Simulation summary

Calculations on Ga₄In₃N₇ (R3m) with PET-OMAD-S (machine-learned potential) yield an atomic volume of 13.1 Å³ per atom.
With revTPSS, we obtain for Pb₄CdSe₅ (I4/mmm) a hole eff. mass (directional harmonic avg.) of 0.237 m0 and a median optical excitation energy of 2.666 eV.